Simulation summary

crystal  system  method  remark  result
surface reaction NH3_ads → NH2_ads + H_ads on Ir(211) with 9.1 × 10¹⁴ cm⁻² of preadsorbed NH  1.09 nm² of surface per periodic cell  optB88-vdW//rev-vdW-DF2  the same calculation in rev-vdW-DF2 missed its lab check on clean surfaces' barriers; the layer rearranges into a higher form than its reference, and a lower one may exist  reverse barrier referenced to the products adsorbed separately 0.89 eV
transfer of one chlorine atom from CoCl2* to the surface, leaving CoCl*, on Co/Si-terminated CoSi(100) at an initial coverage of 20.5 Co* per nm²  1.17 nm² of surface per periodic cell  RPBE//rev-vdW-DF2  -  reverse barrier referenced to the products adsorbed separately 0.18 eV; transition-state energy referenced to the vapor-phase reactant -2.84 eV; ΔETS relative to the clean surface (gas-phase reference for both) -0.73 eV
surface reaction HCOOH_ads → CHOH_ads + O_ads on Mo(321) with 9.0 × 10¹⁴ cm⁻² of preadsorbed CO  1.11 nm² of surface per periodic cell  rev-vdW-DF2  this method missed its lab check on clean surfaces' barriers; the layer rearranges into a higher form than its reference, and a lower one may exist; the layer has a lower arrangement that the search missed; the barrier may be too high, as the path starts above the reactants' lowest state; the search may have missed a lower arrangement of the layer  reverse barrier referenced to the products adsorbed separately 1.39 eV
reaction H2* → 2 H* on Ru(10-15) precovered with 1.2 cymene per nm²  1.69 nm² cell, cymene: p-cymene  RPBE//rev-vdW-DF2  -  reverse barrier referenced to the products adsorbed separately 1.07 eV; transition-state energy referenced to the vapor-phase reactant -0.41 eV